Formula & System & Functional & Remark & Result \\
\hline
AgP2VS6 & freestanding sheet & HSE06 & not the ground state & a-axis length 6.037 Å; b 10.63 Å; distance between the outermost atomic planes 3.688 Å \\
Zr2C & (001) surface slab, about 9 Å thick & GGA-PBEsol & - & a-axis length 6.598 Å; average nearest-neighbor distance 2.249 Å; distance between the outermost atomic planes 7.040 Å \\